Relaxed structures from a DFT study of Ru on Si's site at the Lomer edge dislocation in Si (Fd-3m)

They can include metastable forms and reference structures, such as a clean host or a free molecule. Learned potentials proposed many of the starting structures, and made any amorphous part.

The defect in the dipole's cell (RuSi559), relaxed in r2SCAN:
560
Lattice="19.118 -19.3038 -1.9265 19.1181 19.3038 1.9234 0 0 15.3992" pbc="T T T"
Si 19.151 -17.242 -0.002
Si 21.184 -15.866 -0.002
Si 17.321 -15.846 -0.002
Si 15.88 -11.681 -0.001
Si 19.616 -11.742 -0.002
Si 23.462 -11.734 -0.003
Si 12.09 -11.598 -0.001
Si 25.446 -10.372 -0.003
Si 10.188 -10.29 -0.001
Si 14.017 -10.323 -0.001
Si 17.772 -10.32 -0.002
Si 21.543 -10.348 -0.002
Si 8.274 -6.464 -0.001
Si 12.116 -6.466 -0.001
Si 15.82 -6.318 -0.001
Si 19.534 -6.192 -0.002
Si 23.401 -6.167 -0.003
Si 27.356 -6.039 -0.003
Si 31.279 -6.04 -0.003
Si 10.196 -5.232 -0.001
Si 6.492 -5.014 0
Si 13.9 -5.019 -0.001
Si 17.577 -4.822 -0.001
Si 21.402 -4.804 -0.002
Si 25.296 -4.742 -0.002
Si 33.339 -4.743 -0.003
Si 29.318 -4.577 -0.004
Si 9.008 -1.237 -0.001
Si 11.392 -1.239 0
Si 5.408 -0.759 0
Si 14.994 -0.761 0
Si 1.533 -0.704 0.001
Si 18.876 -0.704 0.003
Si 35.896 -0.664 -0.001
Si 22.768 -0.646 0.012
Si 31.967 -0.56 -0.008
Si 26.724 -0.514 0.016
Si 18.838 -18.591 1.923
Si 17.549 -14.49 1.92
Si 21.378 -14.496 1.922
Si 19.509 -13.112 1.921
Si 23.385 -13.137 1.921
Si 15.797 -12.995 1.92
Si 10.192 -9.006 1.922
Si 14.031 -9.029 1.919
Si 17.778 -8.983 1.923
Si 21.548 -8.956 1.922
Si 25.449 -8.936 1.922
Si 29.315 -8.931 1.922
Si 8.263 -7.739 1.924
Si 12.124 -7.743 1.922
Si 15.879 -7.637 1.922
Si 19.625 -7.561 1.923
Si 23.469 -7.57 1.922
Si 27.378 -7.487 1.922
Si 10.198 -3.987 1.924
Si 6.586 -3.713 1.925
Si 13.811 -3.718 1.923
Si 17.396 -3.462 1.923
Si 21.231 -3.431 1.923
Si 25.18 -3.345 1.922
Si 33.464 -3.346 1.923
Si 29.324 -3.119 1.922
Si 8.51 -2.47 1.924
Si 11.888 -2.474 1.924
Si 4.986 -2.093 1.925
Si 15.412 -2.097 1.923
Si 19.21 -2.056 1.923
Si 23.079 -2.02 1.922
Si 35.566 -2.019 1.922
Si 27.078 -1.904 1.922
Si 31.569 -1.9 1.922
Si 7.934 1.899 1.924
Si 12.467 1.897 1.924
Si 3.917 2.027 1.924
Si 16.493 2.026 1.923
Ru 27.002 1.966 1.93
Si 20.401 2.069 1.924
Si 34.421 2.106 1.922
Si 24.29 2.161 1.922
Si 30.835 2.519 1.924
Si 10.198 3.111 1.924
Si 6.032 3.344 1.924
Si 14.368 3.342 1.924
Si 18.345 3.44 1.924
Si 22.224 3.492 1.923
Si 28.75 3.564 1.924
Si 32.803 3.73 1.923
Si 25.821 3.938 1.92
Si 8.256 7.482 1.924
Si 12.134 7.481 1.924
Si 16.043 7.569 1.924
Si 19.885 7.569 1.924
Si 23.607 7.649 1.923
Si 27.374 7.753 1.923
Si 10.195 8.923 1.924
Si 14.061 8.932 1.924
Si 17.959 8.959 1.924
Si 21.718 9.004 1.923
Si 25.458 9.024 1.923
Si 23.682 13.004 1.923
Si 16.113 13.136 1.924
Si 19.975 13.116 1.923
Si 18.11 14.502 1.923
Si 21.927 14.495 1.923
Si 29.185 5.066 3.721
Si 19.188 -17.247 3.848
Si 21.207 -15.865 3.847
Si 17.376 -15.843 3.847
Si 15.876 -11.684 3.845
Si 19.614 -11.743 3.845
Si 23.462 -11.734 3.846
Si 12.067 -11.629 3.8
Si 25.445 -10.372 3.847
Si 13.998 -10.344 3.823
Si 17.769 -10.321 3.846
Si 21.542 -10.349 3.846
Si 8.275 -6.465 3.849
Si 12.117 -6.468 3.847
Si 15.821 -6.318 3.846
Si 19.534 -6.192 3.847
Si 23.401 -6.167 3.848
Si 27.356 -6.039 3.848
Si 31.279 -6.04 3.848
Si 10.197 -5.233 3.849
Si 6.493 -5.014 3.849
Si 13.9 -5.02 3.847
Si 17.577 -4.823 3.847
Si 21.402 -4.804 3.847
Si 25.296 -4.742 3.847
Si 33.339 -4.743 3.848
Si 29.318 -4.577 3.848
Si 9.009 -1.237 3.849
Si 11.393 -1.239 3.849
Si 5.408 -0.759 3.849
Si 14.994 -0.761 3.846
Si 1.533 -0.703 3.848
Si 18.875 -0.706 3.845
Si 35.897 -0.664 3.845
Si 22.769 -0.646 3.833
Si 26.725 -0.513 3.826
Si 7.545 0.548 3.849
Si 12.855 0.546 3.848
Si 3.598 0.672 3.849
Si 16.806 0.67 3.847
Si 20.694 0.713 3.846
Si 24.598 0.783 3.848
Si 34.082 0.759 3.849
Si 28.194 1.288 3.801
Si 10.196 4.572 3.849
Si 6.163 4.742 3.848
Si 14.228 4.739 3.848
Si 18.127 4.808 3.847
Si 32.984 5.023 3.841
Si 8.229 6.034 3.848
Si 12.161 6.032 3.848
Si 16.12 6.166 3.848
Si 19.987 6.199 3.846
Si 31.115 6.358 3.793
Si 17.959 10.349 3.849
Si 25.456 10.305 3.849
Si 14.061 10.367 3.849
Si 16.039 11.734 3.849
Si 23.613 11.692 3.849
Si 12.134 11.817 3.849
Si 19.877 11.751 3.849
Si 18.29 15.871 3.849
Si 22.117 15.85 3.849
Si 20.306 17.255 3.848
Si 10.2 -10.276 3.854
Si 31.969 -0.561 3.853
Si 30.547 1.245 3.856
Si 21.947 4.826 3.853
Si 25.601 5.11 3.893
Si 23.659 6.357 3.86
Si 27.414 6.502 3.865
Si 21.722 10.334 3.851
Si 18.843 -18.589 5.773
Si 17.569 -14.485 5.772
Si 21.388 -14.495 5.772
Si 19.523 -13.107 5.772
Si 23.391 -13.136 5.772
Si 15.819 -12.99 5.775
Si 10.201 -9 5.778
Si 14.024 -9.043 5.753
Si 17.777 -8.985 5.771
Si 21.547 -8.957 5.771
Si 25.448 -8.937 5.772
Si 29.314 -8.931 5.772
Si 8.265 -7.74 5.774
Si 12.129 -7.739 5.775
Si 15.872 -7.646 5.763
Si 19.624 -7.562 5.771
Si 23.468 -7.571 5.771
Si 27.377 -7.487 5.772
Si 10.199 -3.987 5.774
Si 6.586 -3.712 5.774
Si 13.813 -3.717 5.771
Si 17.395 -3.465 5.772
Si 21.234 -3.424 5.766
Si 25.184 -3.332 5.763
Si 33.465 -3.347 5.775
Si 29.324 -3.116 5.775
Si 8.511 -2.471 5.773
Si 11.889 -2.474 5.774
Si 4.986 -2.092 5.774
Si 15.412 -2.096 5.771
Si 19.208 -2.055 5.771
Si 23.082 -2.006 5.764
Si 35.565 -2.016 5.772
Si 27.087 -1.885 5.77
Si 31.57 -1.903 5.778
Si 7.938 1.898 5.774
Si 12.457 1.896 5.773
Si 3.932 2.025 5.774
Si 16.464 2.022 5.772
Si 20.325 2.054 5.771
Si 24.128 2.107 5.772
Si 34.508 2.099 5.771
Si 27.621 2.452 5.764
Si 30.995 2.494 5.777
Si 10.197 3.11 5.773
Si 6.04 3.344 5.773
Si 14.354 3.341 5.773
Si 18.305 3.437 5.772
Si 22.133 3.461 5.773
Si 25.718 3.733 5.767
Si 32.918 3.73 5.773
Si 29.288 3.994 5.753
Si 8.256 7.481 5.773
Si 12.134 7.48 5.773
Si 16.044 7.568 5.773
Si 19.887 7.566 5.774
Si 23.607 7.651 5.789
Si 27.392 7.772 5.786
Si 10.195 8.923 5.773
Si 14.062 8.931 5.773
Si 17.96 8.957 5.773
Si 21.718 9.004 5.779
Si 25.46 9.022 5.774
Si 23.682 13.004 5.774
Si 16.113 13.136 5.775
Si 19.975 13.116 5.775
Si 18.11 14.502 5.774
Si 21.927 14.495 5.774
Si 19.192 -17.246 7.698
Si 21.21 -15.864 7.698
Si 17.382 -15.841 7.698
Si 15.888 -11.677 7.699
Si 19.622 -11.739 7.698
Si 23.465 -11.733 7.697
Si 12.114 -11.565 7.699
Si 25.447 -10.371 7.697
Si 10.194 -10.284 7.699
Si 14.036 -10.301 7.699
Si 17.778 -10.316 7.699
Si 21.547 -10.346 7.698
Si 8.277 -6.465 7.699
Si 12.124 -6.463 7.698
Si 15.812 -6.334 7.697
Si 19.534 -6.192 7.695
Si 23.401 -6.163 7.693
Si 27.355 -6.039 7.697
Si 31.279 -6.041 7.698
Si 10.199 -5.234 7.698
Si 6.495 -5.014 7.698
Si 13.905 -5.016 7.698
Si 17.57 -4.832 7.696
Si 21.401 -4.8 7.693
Si 25.298 -4.735 7.692
Si 33.339 -4.744 7.699
Si 29.317 -4.578 7.698
Si 9.008 -1.238 7.698
Si 11.39 -1.241 7.699
Si 5.41 -0.759 7.699
Si 14.986 -0.764 7.697
Si 1.536 -0.704 7.699
Si 18.858 -0.711 7.697
Si 22.737 -0.662 7.695
Si 35.898 -0.663 7.697
Si 26.675 -0.549 7.699
Si 31.959 -0.543 7.697
Si 7.546 0.548 7.699
Si 12.85 0.546 7.698
Si 3.6 0.672 7.699
Si 16.794 0.668 7.698
Si 20.668 0.71 7.697
Si 24.546 0.77 7.697
Si 34.09 0.768 7.697
Si 28.124 1.24 7.702
Si 30.502 1.248 7.696
Si 10.196 4.571 7.698
Si 6.167 4.742 7.698
Si 14.225 4.739 7.698
Si 18.121 4.807 7.697
Si 21.937 4.818 7.698
Si 25.613 5.032 7.695
Si 33.01 5.028 7.698
Si 29.299 5.23 7.691
Si 8.231 6.034 7.698
Si 12.16 6.032 7.698
Si 16.117 6.166 7.698
Si 19.984 6.197 7.698
Si 23.684 6.317 7.698
Si 27.393 6.483 7.699
Si 31.216 6.464 7.691
Si 17.959 10.348 7.699
Si 21.722 10.335 7.704
Si 25.459 10.305 7.699
Si 14.061 10.366 7.699
Si 16.04 11.733 7.699
Si 23.615 11.692 7.699
Si 12.134 11.816 7.699
Si 19.876 11.751 7.701
Si 18.288 15.874 7.698
Si 22.116 15.852 7.698
Si 20.305 17.257 7.697
Si 18.843 -18.59 9.623
Si 17.569 -14.486 9.624
Si 21.388 -14.495 9.623
Si 19.522 -13.107 9.623
Si 23.391 -13.136 9.622
Si 15.818 -12.99 9.623
Si 10.201 -8.999 9.619
Si 14.025 -9.041 9.644
Si 17.779 -8.981 9.625
Si 21.549 -8.953 9.623
Si 25.448 -8.935 9.622
Si 29.314 -8.931 9.622
Si 8.266 -7.739 9.624
Si 12.13 -7.738 9.622
Si 15.873 -7.644 9.634
Si 19.626 -7.557 9.624
Si 23.471 -7.565 9.622
Si 27.377 -7.487 9.622
Si 10.197 -3.988 9.623
Si 6.586 -3.713 9.624
Si 13.81 -3.718 9.624
Si 17.39 -3.468 9.621
Si 21.224 -3.433 9.622
Si 25.17 -3.345 9.622
Si 33.463 -3.342 9.622
Si 29.319 -3.116 9.622
Si 8.51 -2.471 9.623
Si 11.887 -2.475 9.624
Si 4.986 -2.092 9.624
Si 15.409 -2.097 9.623
Si 19.201 -2.059 9.621
Si 23.066 -2.017 9.622
Si 35.566 -2.017 9.622
Si 27.068 -1.904 9.622
Si 31.568 -1.894 9.622
Si 7.938 1.898 9.624
Si 12.455 1.896 9.623
Si 3.934 2.025 9.624
Si 16.459 2.022 9.623
Si 20.318 2.053 9.622
Si 24.115 2.103 9.623
Si 34.513 2.102 9.622
Si 27.619 2.478 9.624
Si 30.995 2.479 9.623
Si 10.196 3.11 9.624
Si 6.041 3.345 9.623
Si 14.351 3.342 9.624
Si 18.3 3.437 9.623
Si 22.126 3.461 9.623
Si 25.705 3.733 9.622
Si 32.916 3.725 9.622
Si 29.304 3.991 9.623
Si 8.257 7.481 9.624
Si 12.135 7.48 9.624
Si 16.043 7.568 9.624
Si 19.886 7.565 9.623
Si 23.616 7.63 9.622
Si 27.381 7.756 9.622
Si 10.196 8.923 9.624
Si 14.062 8.931 9.624
Si 17.96 8.956 9.624
Si 21.726 8.991 9.623
Si 25.458 9.019 9.623
Si 23.683 13.005 9.622
Si 16.114 13.135 9.625
Si 19.974 13.12 9.623
Si 18.109 14.504 9.623
Si 21.928 14.496 9.623
Si 19.188 -17.247 11.549
Si 21.206 -15.866 11.548
Si 17.376 -15.843 11.548
Si 19.614 -11.741 11.549
Si 23.462 -11.734 11.548
Si 25.445 -10.371 11.547
Si 10.2 -10.275 11.543
Si 17.769 -10.32 11.549
Si 21.542 -10.347 11.547
Si 8.275 -6.464 11.549
Si 12.117 -6.467 11.55
Si 27.355 -6.039 11.547
Si 31.279 -6.04 11.546
Si 10.197 -5.232 11.549
Si 6.493 -5.014 11.549
Si 17.578 -4.82 11.55
Si 33.339 -4.743 11.545
Si 29.318 -4.578 11.546
Si 9.007 -1.238 11.548
Si 11.39 -1.241 11.549
Si 5.409 -0.76 11.549
Si 14.986 -0.763 11.548
Si 1.536 -0.704 11.549
Si 18.857 -0.712 11.548
Si 22.737 -0.662 11.549
Si 35.898 -0.664 11.547
Si 26.675 -0.55 11.545
Si 31.958 -0.543 11.548
Si 7.546 0.548 11.549
Si 12.85 0.546 11.549
Si 3.6 0.672 11.549
Si 16.794 0.669 11.548
Si 20.668 0.709 11.548
Si 24.546 0.769 11.548
Si 34.09 0.768 11.546
Si 28.123 1.24 11.545
Si 10.196 4.571 11.549
Si 6.166 4.742 11.549
Si 14.225 4.739 11.549
Si 18.121 4.807 11.549
Si 21.937 4.818 11.548
Si 25.613 5.032 11.549
Si 33.009 5.027 11.547
Si 8.231 6.034 11.549
Si 12.16 6.032 11.549
Si 16.117 6.166 11.549
Si 19.984 6.197 11.548
Si 23.684 6.317 11.547
Si 27.393 6.483 11.546
Si 17.96 10.347 11.548
Si 21.723 10.335 11.542
Si 25.459 10.305 11.546
Si 14.062 10.366 11.549
Si 16.041 11.732 11.549
Si 23.615 11.692 11.546
Si 12.134 11.815 11.549
Si 19.876 11.751 11.546
Si 18.289 15.873 11.548
Si 22.117 15.851 11.548
Si 20.306 17.256 11.548
Si 15.877 -11.683 11.552
Si 12.067 -11.629 11.598
Si 13.998 -10.343 11.574
Si 15.822 -6.317 11.552
Si 19.536 -6.189 11.55
Si 23.402 -6.162 11.55
Si 13.901 -5.019 11.55
Si 21.403 -4.798 11.551
Si 25.298 -4.736 11.551
Si 30.502 1.247 11.55
Si 29.299 5.23 11.555
Si 31.216 6.465 11.553
Si 18.838 -18.591 13.473
Si 17.549 -14.489 13.476
Si 21.378 -14.495 13.473
Si 19.509 -13.111 13.474
Si 23.385 -13.137 13.472
Si 15.797 -12.994 13.476
Si 10.192 -9.006 13.475
Si 14.031 -9.029 13.478
Si 17.778 -8.983 13.473
Si 21.547 -8.956 13.472
Si 25.448 -8.936 13.472
Si 29.314 -8.931 13.472
Si 8.263 -7.739 13.474
Si 12.124 -7.743 13.475
Si 15.879 -7.636 13.475
Si 19.625 -7.561 13.473
Si 23.468 -7.571 13.472
Si 27.377 -7.487 13.472
Si 10.197 -3.986 13.474
Si 6.586 -3.713 13.474
Si 13.811 -3.716 13.474
Si 17.397 -3.46 13.475
Si 21.234 -3.423 13.478
Si 25.183 -3.333 13.48
Si 33.465 -3.346 13.47
Si 29.324 -3.117 13.469
Si 8.51 -2.47 13.474
Si 11.888 -2.473 13.474
Si 4.986 -2.092 13.474
Si 15.412 -2.096 13.474
Si 19.21 -2.051 13.476
Si 23.082 -2.006 13.48
Si 35.565 -2.017 13.472
Si 27.086 -1.886 13.473
Si 31.57 -1.903 13.467
Si 7.938 1.898 13.474
Si 12.457 1.896 13.474
Si 3.932 2.025 13.474
Si 16.464 2.022 13.474
Si 20.324 2.054 13.474
Si 24.127 2.107 13.474
Si 34.507 2.099 13.472
Si 27.62 2.453 13.484
Si 30.993 2.493 13.471
Si 10.197 3.11 13.474
Si 6.04 3.344 13.474
Si 14.354 3.341 13.474
Si 18.305 3.437 13.475
Si 22.133 3.461 13.473
Si 25.718 3.733 13.476
Si 32.916 3.729 13.472
Si 29.287 3.994 13.493
Si 8.256 7.481 13.474
Si 12.134 7.48 13.474
Si 16.044 7.568 13.474
Si 19.887 7.566 13.473
Si 23.607 7.651 13.456
Si 27.393 7.773 13.458
Si 10.195 8.922 13.474
Si 14.062 8.931 13.474
Si 17.96 8.956 13.474
Si 21.718 9.004 13.466
Si 25.46 9.022 13.471
Si 23.682 13.005 13.472
Si 16.113 13.136 13.472
Si 19.975 13.117 13.472
Si 18.11 14.503 13.473
Si 21.927 14.496 13.473
Si 25.602 5.112 15.35
Si 7.545 0.548 15.399
Si 12.855 0.546 15.399
Si 3.597 0.671 15.399
Si 16.806 0.67 15.398
Si 20.695 0.715 15.4
Si 24.598 0.782 15.396
Si 34.081 0.759 15.394
Si 30.541 1.245 15.392
Si 10.196 4.572 15.398
Si 6.162 4.742 15.398
Si 14.228 4.739 15.399
Si 18.127 4.808 15.399
Si 21.947 4.826 15.393
Si 32.984 5.023 15.403
Si 8.229 6.034 15.399
Si 12.161 6.032 15.399
Si 16.12 6.166 15.399
Si 19.987 6.199 15.4
Si 23.658 6.357 15.385
Si 27.415 6.503 15.379
Si 17.959 10.349 15.398
Si 21.723 10.334 15.395
Si 25.456 10.305 15.396
Si 14.061 10.367 15.398
Si 16.039 11.734 15.398
Si 23.613 11.693 15.396
Si 12.134 11.816 15.398
Si 19.877 11.751 15.397
Si 18.289 15.873 15.398
Si 22.116 15.851 15.398
Si 20.305 17.257 15.398
Si 28.186 1.29 15.451
Si 29.185 5.065 15.525
Si 31.115 6.358 15.451
